Simulation summary

Formula, Space group, Case, Functional, Ionization potential [eV]
tuite (tricalcium orthophosphate), -, "(01-12) facet, O-terminated, with Ca, O and P beneath, from the bulk band edges", DFT-r2SCAN, 7.04
Fe11O12, P-1, "(010) facet, O-terminated, with Fe4O3 beneath, from the bulk band edges", r2SCAN+U, 4.32